| Formula | Symmetry | Theory | Result | lab value |
|---|---|---|---|---|
| rutile HfO2 | P4_2/mnm | PBE0 | E_f -3.62 eV/atom | HfO2 (phase not stated): formation enthalpy -271 kcal/mol (298 K) |
| GaO5SnV | P-1 | r2SCAN+U | largest site-resolved magnetic moment 1.51 μB; Js 0.00 T; energy of the lowest non-ferromagnetic order relative to the ferromagnetic state -6 meV per magnetic atom | - |
| CoNa2O4Sr | I-42m | r2SCAN+U | E_f -1.78 eV/atom | - |
| Sc3SiN2 | P63/mmc | r²SCAN | rigidity modulus 114 GPa; Young's modulus of elasticity 274 GPa | - |